First-principles data

- SiO2(101) (α-cristobalite, 4.9 single silanols/nm²), gain peak (mostly the O-H stretch of hydrogen-bonded OH bonded to Si; the lower in wavenumber of 2 such) in the infrared difference spectrum (after less before, reacting groups only, field normal to the surface, 20 cm-1 line width) of the step O-H* + Hf(OiPr)4 → O-Hf(OiPr)3* + iPrOH, 1.6 nm² cell: r2SCAN+rVV10 (remark: such values missed their lab check in r2SCAN+rVV10; the product may have lower forms) harmonic normal-mode frequency 3235 1/cm
- clean (0001) surface of the β polymorph of Si3N4, band of the symmetric Si-C stretch of CH3 bonded to Si (one mode per cell) at the reacting site after the step SiMe3(NMe2) → SiMe3* + NMe2*, 1.5 nm² cell: rev-vdW-DF2 (remark: such values missed their lab check in r2SCAN+rVV10; the product may have lower forms) harmonic normal-mode frequency 670 1/cm